Calculated properties

compound; space group; functional; remark; result
Zn₀.₈₇₅Cd₀.₀₆₂₅Mg₀.₀₆₂₅Se/HgₓZn₁₋ₓS (x = 0.625) heterostructure on GaAs(001); -; HSE06 + spin-orbit coupling; -; "conduction-band edge of Hg₀.₆₂₅Zn₀.₃₇₅S above that of Zn₀.₈₇₅Cd₀.₀₆₂₅Mg₀.₀₆₂₅Se -1.18 eV; valence-band edge of Zn₀.₈₇₅Cd₀.₀₆₂₅Mg₀.₀₆₂₅Se above that of Hg₀.₆₂₅Zn₀.₃₇₅S 0.115 eV; calculated energy gap of Zn₀.₈₇₅Cd₀.₀₆₂₅Mg₀.₀₆₂₅Se 2.28 eV; calculated energy gap of Hg₀.₆₂₅Zn₀.₃₇₅S 1.21 eV"
CaTe(100)/hexagonal CdSe(101̄0) stack; -; r²SCAN+rVV10; -; "work of interfacial separation 0.462 J m⁻²; shortest interfacial contact distance 2.94 Å; interfacial dipole -1.14 eV"
SrO(100)/t-ZrO₂(001) junction, coincidence cell 2; -; r²SCAN+rVV10 with HSE06 band edges; -; "valence-band edge of SrO above that of ZrO₂ 2.40 eV; conduction-band edge of SrO above that of ZrO₂ 1.48 eV"
solid solution of molybdenum in nickel at a temperature of 400 K; -; DFT-r2SCAN; -; "grain boundary segregation free energy -0.249 eV; E_seg,min -0.337 eV; ΔV per solute atom 5.11 Å^3"
ZrC(100)/PbI₂(0001) [4H polytype] stack; -; r²SCAN+rVV10; -; "shortest interfacial contact distance 3.48 Å; interfacial dipole 0.179 eV"
ordered Cd₀.₂Zn₀.₈S(112̄0) slab; P3m1; DFT-r2SCAN; -; IP 6.27 eV
NiWO₄(010)/cubic C(111) stack; -; r²SCAN+rVV10; -; shortest interfacial contact distance 1.43 Å
TaRu(111)/OsP₂(101); -; r²SCAN+rVV10 with HSE06 band edges; this method failed a lab check: a barrier's change between two metals on one substrate; "Φ_Bn 0.331 eV; Φ_Bp 1.05 eV"
Ga₃GeLa₄; Pmm2; DFT-r2SCAN; -; cell volume per atom 27.9 A^3/atom
P6/mmm MgB2(0001) on C2/c ZrMo2O8(001), fit 2; -; r²SCAN+rVV10; -; "shortest interfacial contact distance 1.93 Å; interfacial dipole -0.686 eV"
Ni₂Si(001)/LiOH(001) stack; -; r²SCAN+rVV10; -; "shortest interfacial contact distance 2.10 Å; interfacial dipole 2.81 eV"
InₓGa₁₋ₓAs (x = 0.875)/InₓAl₁₋ₓAs (x = 0.8125) heterostructure on InP(001); -; HSE06 + spin-orbit coupling; -; "conduction-band edge of In₀.₈₁₂₅Al₀.₁₈₇₅As above that of In₀.₈₇₅Ga₀.₁₂₅As 0.257 eV; valence-band edge of In₀.₈₇₅Ga₀.₁₂₅As above that of In₀.₈₁₂₅Al₀.₁₈₇₅As 0.125 eV; calculated energy gap of In₀.₈₇₅Ga₀.₁₂₅As 0.369 eV; calculated energy gap of In₀.₈₁₂₅Al₀.₁₈₇₅As 0.751 eV"